Simulation summary

## bare Ru(0001) versus amorphous TiO2 with 4.1 OH per nm², initial uptake of bis(ethylcyclopentadienyl)ruthenium after the inhibitor acetylacetone (enol) (100 Pa; a full layer wherever it stays), precursor at 10 Pa
transition-state theory on r²SCAN+rVV10 (no better than guessing on published processes) results
remark: this method missed its lab check on sticking probabilities; first steps on ideal surfaces, not a film's selectivity; one patch of a glass that a learned potential made; this approach missed its lab check on selectivity; uptake on Ru(0001) is rough
log10 of the uptake rate ratio of Ru(0001) to TiO2 at 150 °C: 27.7